Computed values

SrTcH<sub>9</sub> (P6<sub>3</sub>/mmc) was studied in HSE06 hybrid DFT, where its calculated bandgap energy equals 4.29 eV.

PuRuB4 (Cmmm) was studied in r2SCAN meta-GGA, where its calculated bandgap energy equals 0.00 eV.

RbAgF<sub>4</sub> (I4/mcm) was studied in HSE06 hybrid DFT, where its calculated bandgap energy equals 4.00 eV.

Within HSE06 hybrid DFT, GdPoI (Pmmn) is found to have a calculated bandgap energy of 1.65 eV.

Ba<sub>2</sub>AuAs<sub>2</sub> (C2/m) was studied in r2SCAN+rVV10, where its calculated bandgap energy equals 0.00 eV.

Within HSE06 hybrid DFT, Na<sub>2</sub>Pb(CO<sub>3</sub>)<sub>2</sub> (R-3) is found to have a calculated bandgap energy of 4.73 eV.

Within HSE06 hybrid DFT, SiH<sub>2</sub> (P2<sub>1</sub>/m) is found to have a calculated bandgap energy of 4.40 eV.

Within r2SCAN meta-GGA, Hf<sub>2</sub>ZrBi (P2<sub>1</sub>/m) is found to have a calculated bandgap energy of 0.00 eV.